a-Ge29Sb37Te27Se7 / r2SCAN with HSE06's shift (remark: a learned potential made the glass; this method failed a lab check: Tauc gap, between like materials) / theoretical E_Tauc: 0.335 eV
a-(Ta2O5)0.389(SiO2)0.611 / r2SCAN with HSE06's shift (remark: a learned potential made the glass) / theoretical E_Tauc: 5.01 eV / refractive index (633 nm): 1.785